Calculated properties

| crystal | space group | case | theory | result |
|---|---|---|---|---|
| C2SiTa | P3m1 | aluminum on the silicon site (AlSi) (site 3 of 3), 11.1% Al-doped | GGA-PBEsol | unit-cell parameter a 3.215 angstrom; unit cell dimension c 16.41 angstrom; mean distance between the dopant and its 4 nearest neighbours 2.044 angstrom; change in cell volume per atom 0.933 % |
| MoS8W3 | P-6m2 | - | rVV10 | unit-cell parameter a 3.214 angstrom; unit cell dimension c 24.93 angstrom |